First-principles data

Formula & Space group & Functional & Occupation n_3d per Mn atom & Normalized first moment of the occupied Mn 3d projected density of states about the VBM [eV] & Occupation n_2p per F atom & Normalized first moment of the occupied F 2p projected density of states about the VBM [eV] \\
\hline
MnNa3F6 & P21/c, No. 14 & r2SCAN+U & 4.7 & -3.84 & 5.7 & -3.64 \\